First-principles data

crystal & case & method & Hirshfeld partial charge on copper [e] & Hirshfeld charge on the N,N'-dimethyl-2,4-pentanediiminato ligand [e] & net charge on the trifluorophosphine ligand from Hirshfeld population analysis [e] & integrated spin density on the Cu atom (Hirshfeld partitioning) & Hirshfeld spin population on the N,N'-dimethyl-2,4-pentanediiminato ligand & trifluorophosphine ligand spin population (Hirshfeld) \\
\hline
gaseous Cu(nacnac)(PF3)⁺ & doublet, cation of: (N,N'-dimethyl-2,4-pentanediiminato)(trifluorophosphine)copper & ωB97X-D3(BJ) & 0.36 & 0.51 & 0.12 & 0.03 & 0.97 & 0.00 \\